We ran GGA-PBEsol on zinc blende BeS in F-43m (+1% equibiaxial strain in (110)) and found that its calculated band gap is 2.86 eV. In the lab, unstrained BeS (F-43m) shows a band gap of 5.5 eV. We ran vdW-DF2 on rhombohedral In<sub>3</sub>Al<sub>2</sub>AsSb<sub>4</sub> in R3m (+2% equibiaxial strain in (10-10)) and found that its calculated band gap is 0.00 eV. We ran GGA-PBEsol on SrNi2Cd in R-3m and found that its calculated band gap is 0.00 eV. We ran HSE06 hybrid DFT on orthorhombic SrZn<sub>2</sub>AlSi in Imm2 and found that its calculated band gap is 0.00 eV. We ran HISS on orthorhombic NbWTiC<sub>3</sub> in Amm2 and found that its calculated band gap is 0.00 eV. We ran HSE06 hybrid DFT on CdIr2Sn2 in P-3m1 (+2% biaxial strain in the (0001) plane) and found that its calculated band gap is 0.00 eV. We ran PBEsol+SOC on monoclinic Cu<sub>2</sub>CoCrO<sub>4</sub> in C2/m and found that its calculated band gap is 0.68 eV. When Ir2SnGeTe8 in P-1 is calculated with rMS-RPBEl, the calculated band gap is 0.00 eV. We ran DFT-LDA on Sb2S3 in P-1 and found that its calculated band gap is 1.34 eV. As measured, Sb2S3 (orthorhombic, Pnma) has a band gap of 1.7 eV (300 K). When cubic InSn in Pm-3m is calculated with GW (G0W0@PBEsol), the calculated band gap is 0.00 eV. In the lab, InSn (phase not stated) shows a band gap of 0 eV (a metal, no gap). When BeGeAs2 in I-42d is calculated with DFT-LDA, the calculated band gap is 0.49 eV. When Hf2TiS5Se in Cm is calculated with TASK, the calculated band gap is 0.99 eV. When triclinic Be<sub>2</sub>Zn<sub>3</sub>CdSeS<sub>3</sub>Te<sub>2</sub> in P1 is calculated with WC, the calculated band gap is 1.34 eV. We ran GW (G0W0@PBE) on Ti3Si in Pm-3n and found that its calculated band gap is 0.00 eV. When tetragonal Zr<sub>2</sub>AgAl in I4/mmm is calculated with HSE12s, the calculated band gap is 0.00 eV. When cubic LiVCoAl in F-43m (-2.4% equibiaxial strain in (001)) is calculated with HSE06 hybrid DFT, the calculated band gap is 0.72 eV. We ran HSE03 on orthorhombic YAu<sub>4</sub>In in Cmmm and found that its calculated band gap is 0.00 eV. We ran WC on orthorhombic TiNb<sub>2</sub>Mo<sub>3</sub> in Amm2 and found that its calculated band gap is 0.00 eV. We ran r2SCAN+D3(BJ)-ATM on ZrV2N3 in R32 (on the lattice of ZrNb2N3) and found that its calculated band gap is 0.00 eV. We ran DD-RSH-CAM on rhombohedral CB<sub>4</sub>Cl<sub>6</sub>O in R3m (at p = 1.5 GPa) and found that its calculated band gap is 7.12 eV. When tetragonal BeAgVO<sub>4</sub> in I-4 is calculated with DFT-LDA, the calculated band gap is 1.84 eV. We ran r2SCAN+D3(BJ)-ATM on tetragonal BaZrO<sub>3</sub> in I4/mcm and found that its calculated band gap is 3.76 eV. Experimentally, BaZrO3 (cubic perovskite, Pm-3m) has a band gap of 5.3 eV. We ran HSE06 hybrid DFT on tetragonal Y<sub>2</sub>CuAgC in P4/mmm and found that its calculated band gap is 0.00 eV. We ran MS-PBEl on tetragonal LaPt<sub>2</sub>Sn<sub>2</sub> in I4/mmm and found that its calculated band gap is 0.00 eV. We ran GGA-PBEsol on MnRh2Al3 in P4/mmm (+1.5% biaxial strain in the (001) plane) and found that its calculated band gap is 0.00 eV. When orthorhombic ordered ZnTe<sub>0.5</sub>S<sub>0.5</sub> in Pmc2<sub>1</sub> is calculated with r2SCAN meta-GGA, the calculated band gap is 1.65 eV. Experimentally, ZnTe0.5S0.5 (alloy) has a band gap of 2.36 eV. When trigonal Mg<sub>2</sub>MnHgTe<sub>4</sub> in P3m1 (lattice parameters set to Mg<sub>2</sub>CdHgTe<sub>4</sub> values) is calculated with PBEsol+DMFT, the calculated band gap is 0.78 eV. When NaIrSe2 in R3m (on the lattice of NaIrS2) is calculated with HSE06 hybrid DFT, the calculated band gap is 1.68 eV. When Ti2Ru3P2 in R3m is calculated with TASK, the calculated band gap is 0.59 eV. When monoclinic Ta<sub>2</sub>Mo<sub>2</sub>CN in Pm is calculated with SCAN, the calculated band gap is 0.00 eV. When Mg3Cu2In in P4/mmm (+0.75% biaxial strain in the (001) plane) is calculated with GGA-PBEsol, the calculated band gap is 0.00 eV. We ran r2SCAN meta-GGA on hexagonal ordered Ge<sub>0.25</sub>Si<sub>0.75</sub> in P-6m2 ((0001) plane strained biaxially by -3%, remaining dimensions unchanged) and found that its calculated band gap is 0.49 eV.